chalcopyrite cadmium germanium arsenide [I4̄2d], Fe dopant on a Cd site (FeCd), substituted fraction x = 1/8 by DFT-HSE06 => computed widest gap near the Fermi level 0.532 eV, computed gap between filled and empty levels 0.532 eV, net spin moment of the cell 4 μB, largest spin moment on one atom 3.469 μB [expt.: undoped CdGeAs2 (I-42d): band gap 0.53 eV]
GeSi7 [Pmn21] by GFN1-xTB (tight binding) => computed widest gap near the Fermi level 0.481 eV, computed gap between filled and empty levels 0.481 eV
chalcopyrite AgAlS2 [I-42d], In substituting for Ag, 1 in 8 by DD-r2SCANH (remark: doubtful) => computed widest gap near the Fermi level 1.690 eV [expt.: undoped AgAlS2 (chalcopyrite, I-42d): band gap 3.13 eV]
Hg₆SSe₅ [C2] by r2SCAN+rVV10 => computed widest gap near the Fermi level 1.162 eV, computed gap between filled and empty levels 1.162 eV
rubidium nickel fluoride Rb₃NiF₇ [P4/mbm] by DFT (LDA) => computed widest gap near the Fermi level 0.832 eV, computed gap between filled and empty levels 0.832 eV
rubidium thallium iodide RbTlI₂ [R3̄m], Pb dopant on a Tl site (PbTl), substituted fraction x = 1/7 by r2SCAN+rVV10 => computed widest gap near the Fermi level 2.487 eV, computed gap between filled and empty levels 0.633 eV
Rb2NaInF6 [Fm-3m], Li substituting for Na, 1 in 4 by DFT-r2SCAN => computed widest gap near the Fermi level 6.463 eV, computed gap between filled and empty levels 6.463 eV
ZrF₄ (zirconium tetrafluoride) [I4₁/amd], Ti dopant on a Zr site (TiZr), substituted fraction x = 1/8 by AK13 => computed widest gap near the Fermi level 4.302 eV, computed gap between filled and empty levels 4.302 eV